| compound | case | theory | remark | stable charge state q for any EF in the a-In₂O₃ gap [e] |
|---|---|---|---|---|
| H_i near the a-HfO₂/a-In₂O₃ interface | host a-In₂O₃, depth from interface 1: 0.9 Å, bonded neighbors: 1 O at q = +1, 1 In at q = -1 | DFT (r2SCAN) | one site in one model; shallow levels aren't counted | 1 |